DFT results

ScAs (P6$_{3}$/mmc), on the lattice of ScSb; DFT-r2SCAN; mean NN distance: 2.966 angstrom; mean distance between the arsenic site and the 6 closest atoms: 2.966 angstrom
NbGaO$_{4}$ (C2/m), +1.5% uniaxial strain along [100], other dimensions held; DFT-HSE06; mean NN distance: 1.881 angstrom; smallest first-neighbour distance of oxygen: 1.786 angstrom; first-shell O bond distance (max.): 2.196 angstrom
InZn$_{2}$Ni (P6$_{3}$/mmc), on the lattice of NiZn2Al; DFT-r2SCAN; mean NN distance: 2.385 angstrom; mean distance between the indium site and the 3 closest atoms: 2.343 angstrom
Zn$_{5}$In$_{7}$ (Pmm2), on the lattice of In7Sn5; DFT-r2SCAN; mean NN distance: 2.835 angstrom; mean distance between the zinc site and the 12 closest atoms: 3.149 angstrom
Ga$_{7}$P$_{6}$Sb (Cm), on the lattice of In7P6Sb; DFT-r2SCAN; mean NN distance: 2.551 angstrom; mean distance between the gallium site and the 4 closest atoms: 2.597 angstrom
Cu$_{9}$CrSc$_{2}$ (P4/mmm), on the lattice of Sc2CrNi9; DFT-PBEsol; mean NN distance: 2.509 angstrom; mean distance between the copper site and the 12 closest atoms: 2.543 angstrom
Hg2Cd5S7 (I-4m2), on the lattice of Hg2Zn5S7; DFT-PBEsol; mean NN distance: 2.381 angstrom; mean distance between the cadmium site and the 4 closest atoms: 2.376 angstrom
Al$_{4}$Pd$_{2}$CaSrSi$_{2}$ (C2), +2.4% biaxial strain in the (100) plane, other dimensions held; DFT-r2SCAN; mean NN distance: 2.682 angstrom; smallest first-neighbour distance of calcium: 3.192 angstrom; first-shell Ca bond distance (max.): 3.662 angstrom
Al$_{2}$GaAs$_{3}$ (P3m1), on the lattice of GaAl2P3; DFT-PBEsol; mean NN distance: 2.363 angstrom; mean distance between the arsenic site and the 4 closest atoms: 2.365 angstrom
HfAg$_{2}$SeO$_{6}$ (R3), on the lattice of Ag2HfTeO6; DFT-HSE06; mean NN distance: 1.963 angstrom; mean distance between the selenium site and the 6 closest atoms: 1.823 angstrom
FeCaOS (P2$_{1}$), on the lattice of CaFeOSe; DFT-HSE06; mean NN distance: 2.188 angstrom; mean distance between the sulfur site and the 2 closest atoms: 2.513 angstrom
VW$_{3}$S$_{8}$ (P$\bar{6}$m2), on the lattice of W3VSe8; rev-vdW-DF2; mean NN distance: 2.438 angstrom; mean distance between the sulfur site and the 3 closest atoms: 2.438 angstrom
Cr$_{3}$Pb$_{2}$As$_{2}$O$_{2}$ (I$\bar{4}$m2), -3% biaxial strain in the (001) plane, other dimensions held; DFT-PBEsol; mean NN distance: 2.292 angstrom; smallest first-neighbour distance of lead: 2.595 angstrom; first-shell Pb bond distance (max.): 2.751 angstrom
ordered Hf$_{0.8}$Zr$_{0.2}$Ag (P4/mmm); DFT-r2SCAN (remark: doubtful); mean NN distance: 2.993 angstrom
VNbZrN$_{3}$ (Imm2), -2.4% biaxial strain in the (001) plane, other dimensions held; DFT-PBEsol; mean NN distance: 2.095 angstrom; smallest first-neighbour distance of nitrogen: 2.033 angstrom; first-shell N bond distance (max.): 2.236 angstrom
Ba2PtNi3 (R-3m), +2% uniaxial strain along [0001], other dimensions held; DFT-r2SCAN; mean NN distance: 2.882 angstrom; smallest first-neighbour distance of barium: 3.194 angstrom; first-shell Ba bond distance (max.): 3.342 angstrom
Al$_{5}$CuNi$_{2}$ (P2), on the lattice of Ni2AgAl5; DFT-r2SCAN; mean NN distance: 2.561 angstrom; mean distance between the copper site and the 12 closest atoms: 2.692 angstrom
CaSeO4 (I41/a), on the lattice of CaMoO4; DFT-r2SCAN; mean NN distance: 1.799 angstrom; mean distance between the selenium site and the 4 closest atoms: 1.662 angstrom
Co$_{3}$ScB$_{2}$ (P6/mmm), +2.25% shear strain between [11-20] and [0001]; DFT-r2SCAN; mean NN distance: 2.147 angstrom; smallest first-neighbour distance of cobalt: 2.009 angstrom; first-shell Co bond distance (max.): 2.049 angstrom
HgTa$_{3}$N (Cmcm), on the lattice of Ta3ZnN; DFT-r2SCAN; mean NN distance: 2.224 angstrom; mean distance between the mercury site and the 8 closest atoms: 2.753 angstrom
SnZnSSe (P63mc), on the lattice of HgZnSSe; DFT-HSE06; mean NN distance: 2.395 angstrom; mean distance between the tin site and the 4 closest atoms: 2.683 angstrom
SnCdLi$_{2}$ (F$\bar{4}$3m), on the lattice of Li2MgSn; DFT-PBEsol; mean NN distance: 2.918 angstrom; mean distance between the cadmium site and the 8 closest atoms: 2.918 angstrom
β-Si$_{3}$N$_{4}$, -2.4% uniaxial strain along [0001], other dimensions held; DFT-PBEsol; mean NN distance: 1.721 angstrom; smallest first-neighbour distance of nitrogen: 1.720 angstrom; first-shell N bond distance (max.): 1.733 angstrom
Sn$_{7}$S$_{2}$Se$_{2}$Te$_{3}$ (R$\bar{3}$m), on the lattice of Pb7S2Se2Te3; DFT-r2SCAN; mean NN distance: 3.100 angstrom; mean distance between the tin site and the 6 closest atoms: 3.137 angstrom